Computed values

[DFT (r2SCAN)] Sc6YS8 (No. 225): mean atomic volume = 19.1 Å3/atom
[r²SCAN+rVV10] ScNi2Te3 (No. 11): mean atomic volume = 23.9 Å3/atom
[DFT (r2SCAN)] ZrNbPt4 (C2/m): mean atomic volume = 16.9 Å3/atom
[r²SCAN+rVV10] C6H10CuN8O6 (No. 2): mean atomic volume = 9.0 Å3/atom